Task: estimate the DFT (PBE) result for HfWO4 (space group Pc) (remark: doubtful: the cell and its end members may not have kept one structure).
Answer: energy of mixing ΔE_mix (reference states: HfO2 and WO2, both in space group P21/c) 63.70 meV/atom